First-principles data

Compound; Space group; Case; Method; Result
La3Ta3N8; Pc; (111) surface; r2SCAN meta-GGA; E_surf 1.39 J/m²
triclinic BiMg₄Al₅Te₁₀; P1; -; r2SCAN+rVV10; volume per atom 32.3 Å³/atom
Ba8Zr3TiSe2S14; C2/m; (001) surface; r2SCAN+rVV10; "semilocal electron affinity χ = E_vac − EC 4.02 eV; semilocal ionisation potential IP = E_vac − EV 4.63 eV"
cubic HfCoSn; F-43m; -; r2SCAN meta-GGA; "rigidity modulus 58 GPa; modulus of elasticity 151 GPa"
tetragonal Sc₃TaFe₈ (001) surface; P-4m2; -; r2SCAN meta-GGA; E_surf 2.21 J/m²
rhombohedral CuGe₈Se₈; R3m; -; r2SCAN+rVV10; magnetization M 0.00 μ_B/atom
orthorhombic Pt₄CuAl; Cmmm; -; r2SCAN meta-GGA; magnetization M 0.00 μ_B/atom
Cu2Ta4O11; C2/c; -; HSE06 hybrid DFT; "theoretical direct band gap 2.97 eV; theoretical Eg (with SOC) 2.66 eV; density ρ 8.18 g/cm^3; energy relative to competing phases 22 meV/atom"